short-circuited Ag(111)/wurtzite AlN(0001)/Ag(111) capacitor, t_FE = 8 cation layers, Ag (FCC) strained to match the FE, single domain, abrupt metal/FE interfaces | TASK on r2SCAN+rVV10 geometries (remark: the same calculation in HSE06 missed its lab check; the electrode is strained by up to 5.3%; an electrode reconstructed) | electron Schottky barrier height with polarization pointing away from the interface 4.77 eV | n-type SBH (polarization into the interface) 3.29 eV | hole barrier height for polarization directed away from the interface 1.21 eV | hole Schottky barrier height with polarization pointing toward the interface 2.69 eV
a shorted capacitor of monoclinic (P21/c) HfO2 (001) between Ti-ended TiN(111) electrodes, 8 cation planes thick, clamped to the polar phase's lattice, twofold axis a along the polar phase's long axis, rock-salt TiN strained to fit the film, abrupt single-domain model | RPBE on r2SCAN+rVV10 geometries (remark: not checked against measurements) | total energy referenced to the corresponding polar-phase capacitor -52 meV per formula unit | part of the energy relative to the polar capacitor that comes from the two interfaces and the field 0.24 J/m²
isolated B⁰–Tc⁰ atom pair, lowest-lying state found, measured from the free-atom dissociation limit | scalar-relativistic CCSD(T) (remark: not checked against measurements) | interaction potential at an internuclear distance of 0.4 Å 869.9 eV | interaction potential at an internuclear distance of 0.45 Å 627.1 eV | interaction potential at an internuclear distance of 0.5 Å 463.5 eV | interaction potential at an internuclear distance of 0.6 Å 267.1 eV | interaction potential at an internuclear distance of 0.7 Å 157.7 eV | interaction potential at an internuclear distance of 0.8 Å 92.78 eV
NO on Si-terminated CoSi₂(111) with 2.7 Co atoms per nm² preadsorbed, A = 1.12 nm² | rev-vdW-DF2 (remark: the program warned about an electronic state) | Bader charge on the adsorbate (net) -0.28 e | ΔΦ (after minus before adsorption) 0.07 eV | highest adsorbate normal-mode frequency (harmonic approximation) 1815 cm-1
InGaZnO₄ (amorphous), O atom (bonded to 1 In and 2 Ga; 3.15 Å from the defect) at an O vacancy (charge 0; the missing O was bonded to 2 Ga and 1 Zn; nearest metals Ga at 1.6 Å, Ga at 1.6 Å, Zn at 2.0 Å, Zn at 3.8 Å and In at 3.8 Å) | r2SCAN (remark: such values missed their lab check; a learned potential made the glass) | ¹⁷O quadrupolar coupling constant C_Q 5.73 MHz | quadrupolar asymmetry 0.48
HfZrO4 [Cmmm], W on Hf's site | r2SCAN | nearest-neighbour W–O distance, charge state 0 2.03 Å | displacement of W from the lattice site in charge state 0 0.00 Å | nearest-neighbour W–O distance, charge state -1 2.10 Å | displacement of W from the lattice site in charge state -1 0.00 Å
amorphous SiO₂ with 4.1×10¹⁴ OH/cm², tris(acetylacetonato)ruthenium adsorbed on a full inhibitor layer of bis(dimethylamino)dimethylsilane (bound by SiMe2(NMe2)2 + H* → SiC4H12N* + C2H7N; 2.1 per nm²), supercell area of 1.45 nm² | optB88-vdW//r2SCAN+rVV10 (remark: not checked against measurements; crowded by its periodic images; one patch of a glass that a learned potential made; the slab has a lower form) | adsorption energy for molecular (undissociated) adsorption, negative if favourable -1.21 eV
amorphous 5:1:6 indium-gallium-zinc oxide, O atom (neighbours Ga at 1.92 Å (which has 5 O), In at 2.25 Å (5 O), In at 2.27 Å (5 O), In at 2.43 Å (6 O), In at 2.51 Å (6 O); 2.55 Å from the defect) at interstitial H (charge -1; as H on metal; nearest metals In at 2.1 Å, In at 2.2 Å, In at 2.2 Å, In at 2.9 Å and Zn at 2.9 Å) | LAK ΔSCF on r2SCAN geometries (remark: not checked against measurements; a learned potential made the glass; usually not the lowest form at this charge; without the cell's charged background, about 0.2 eV higher per unit of positive charge) | O 1s binding energy relative to the average for oxygen in the defect-free film -0.23 eV